DFT results

PbZnSeTe in No. 160
functional: HSE06@PBE
calculated smallest valence-to-conduction band gap at the same k-point: 1.379 eV

Fe2PdNi in No. 25
functional: PBEsol
magnetization M: 1.6 Bohr magnetons per atom

Ta2ReRu in No. 225
functional: PBE
length of lattice vector a: 6.375 Å
crystallographic density D_x: 16.64 g cm⁻³
average distance from each atom to its closest neighbor: 2.761 Å

Ni4Cd3Si3 in No. 6
functional: LDA
volume per atom: 14 Å³/atom

PbSnSTe in No. 123
functional: optB88-vdW
calculated VBM–CBM gap: 0.0 eV

TiGe3O8 in No. 12
functional: PBE
volume per atom: 10 Å³/atom

Ti7CN6 in No. 166, -2.4% uniaxial strain parallel to [0001]
functional: PBE
DOS within ~0.4 eV of E_F: 0.394 states/eV per atom
energy difference ΔE with respect to the unstrained lattice: 7.317 meV per atom
axial stress under uniaxial loading (tensile positive): -9.961 GPa

Bi2Te3-type diindium tritelluride in No. 166
functional: r²SCAN+D3(BJ)
heat of formation: -0.4 eV per atom
expt.: In2Te3 (ZnS type, F-43m): formation enthalpy -199 kJ/mol (298 K)